Calculated properties

Na3Ag2AuF6 [C2/m, No. 12] by PET-MAD-S 1.6 (machine-learned potential) -> energy of formation -2.02 eV/atom
Pt4Pd3In [I4/mmm, No. 139] by HSE06 hybrid DFT -> energy of formation -0.30 eV/atom
Ba2Ag2AsSb [P-6m2, No. 187] by HSE06 hybrid DFT -> energy of formation -0.91 eV/atom
ZnAl2SnBi4 [I-42m, No. 121] by DFT-LDA (remark: doubtful: it includes the strain energy of another functional's geometry) -> energy of formation 0.10 eV/atom